Computed values

When a vacancy of N next to interstitial H in wurtzite AlN [P63mc] (charge -1, spin 1/2, about C1 symmetry, nucleus: N with 4 Al at 1.87 to 1.92 Å, 4.8 Å from the atom with the most spin) is calculated with HSE06, the smallest-magnitude principal value of the ¹⁴N hyperfine tensor is 21.0 MHz, the ¹⁴N HFC principal value Aii (second largest in magnitude) is 21.2 MHz, the ¹⁴N hyperfine A-tensor eigenvalue with the largest absolute value is 27.0 MHz and the core contribution to A_iso(¹⁴N) is -1.45 MHz.
When the reaction Al(CH3)3* → Al(CH3)2* + CH3* on Al/Ni-terminated NiAl(110) precovered with 1.2 acac per nm² (1.64 nm² cell, acac: acetylacetonate) is calculated with r²SCAN+rVV10//rev-vdW-DF2 (remark: the same calculation in rev-vdW-DF2 missed its lab check on clean surfaces' barriers; the clean surface's cell may differ in width), the change in transition-state energy from the clean surface, with both energies relative to the gas is -0.03 eV.
When solid Al(CH2tBu)2(acac) (CH2tBu has SMILES CC(C)(C)[CH2-]) (molecular crystal, space group P-1, Z = 2 in the primitive cell, hypothetical structure based on the In analogue) is calculated with rev-vdW-DF2, the ρ_calc is 1.079 g/cc.
We ran r²SCAN-D4//ωB97X-D3(BJ) on the gas-phase dissociative ionization e⁻ + PHMe → PH + CH3⁺ + 2 e⁻ (remark: not checked against measurements) and found that its thermochemical threshold Eth(0 K) is 12.87 eV.
When the reaction AlMe2(OiPr) → AlC4H10O* + CH3* (AlMe2(OiPr) = isopropoxodimethylaluminium) at a full inhibitor layer of butanethiol (bound by BuSH → C4H9* + S* + ½ H2; 2.7 per nm²), less one molecule per cell, on clean W(110) (lateral cell area 1.48 nm², under 10 Pa of gas) is calculated with transition-state theory on r²SCAN+rVV10 (remark: not checked against measurements; with estimated vibrations), the Arrhenius Ea of the reaction from the adsorbed state at 250 °C is 0.32 eV, the log10(A / s⁻¹) for the reaction from the adsorbed state at 250 °C is 13.1, the log10 of the rate constant from the adsorbed state in s⁻¹ at 250 °C is 10.0, the common logarithm of the rate coefficient for the reverse process (per second) at 250 °C is 9.8 and the log10 of the site-normalized forward reaction rate in s⁻¹ at 250 °C, treating the reaction as irreversible is 4.3.
When an O vacancy with added N near the interface of amorphous Al2O3 on amorphous InGa3Zn2O8 (0.3 Å into the amorphous InGa3Zn2O8 from interface 1) is calculated with TASK (remark: one site in one model; a nearby site is lower; a lower state of another sort isn't counted; includes a wider rearrangement of the stack; the same calculation in HSE06 missed its lab check), the (+3/+2) charge transition level above the a-InGa3Zn2O8 VBM is 1.37 eV.
We ran HISS on Na at the Hf position in m-hafnium oxide (N↑ − N↓ equivalent to 2 μB at q = +1 and 1 μB at q = 0) (remark: the same atoms are lower as another defect; such values missed their lab check) and found that its reorganization energy in charge state 0, from the optimized geometry of charge state +1 is 1.70 eV.
We ran B2GP-PLYP-D3(BJ)//ωB97X-D3(BJ) on the gas-phase DEA reaction MoClBr + e⁻ → MoBr + Cl⁻ (remark: not checked against measurements) and found that its thermochemical threshold Eth(0 K) is 0.41 eV.
When an oxygen divacancy in rock-salt magnesium oxide (charge +1, spin 1/2, about D2h symmetry, nucleus: Mg with 4 O at 2.05 to 2.11 Å, 3.03 Å from the atom with the most spin, mean of 2 alike) is calculated with r²SCAN on HSE06 geometries (remark: the isotropic part lacks core polarization), the ²⁵Mg isotropic hyperfine coupling constant is 18.5 MHz and the b(²⁵Mg) = (A∥ − a)/2 is -1.65 MHz.
When a Zn atom (bonded to 4 O; 2.45 Å from the defect) at interstitial H (charge +1; as a hydroxyl; nearest metals Zn at 2.5 Å, In at 2.7 Å, Ga at 3.2 Å, Ga at 3.4 Å and Zn at 3.5 Å) in low-density non-crystalline InGaZnO4 (mass density 5.24 g/cm³) is calculated with r2SCAN (remark: such values missed their lab check; a learned potential made the glass), the zinc-67 quadrupolar coupling C_Q is 20.5 MHz and the electric field gradient asymmetry parameter is 0.71.
We ran r²SCAN+rVV10 on the etch step (*Si)3Si• + CCl4(g) → (*Si)3SiCl + CCl3(g) (the dangling bond taking Cl from CCl4) on Si(111) covered by 1 ML F (one per top Si atom) (cell area 1.15 nm²) (remark: not checked against measurements) and found that its reactant adsorption energy before reaction (negative means binding) is -0.47 eV, its energy change of reaction, separated reactants to products after desorption is -1.39 eV, its ΔE_rxn (separated reactants → adsorbed products, before desorption) is -1.65 eV and its desorption energy of the volatile product is 0.27 eV.
We ran transition-state theory with Eckart tunneling on CCSD(T)//ωB97X-D3(BJ) on the ligand-exchange pathway from NbF5 + SiH2I2 to NbF4I + SiH2FI in the gas phase (remark: not checked against measurements; its basis overbinds saddles with such heavy atoms, so the barrier is probably too low) and found that its common logarithm of the high-pressure limiting rate coefficient in cm³ molecule⁻¹ s⁻¹ at 100 °C is -21.4, its common logarithm of the high-pressure limiting rate coefficient in cm³ molecule⁻¹ s⁻¹ at 200 °C is -20.0, its common logarithm of the high-pressure limiting rate coefficient in cm³ molecule⁻¹ s⁻¹ at 300 °C is -19.1 and its common logarithm of the high-pressure limiting rate coefficient in cm³ molecule⁻¹ s⁻¹ at 400 °C is -18.4.